LDA run on cubic ZnCu₂Sc (Pm3̄m) finished: density of states within about 0.4 eV of the Fermi level = 0.601 states/eV per atom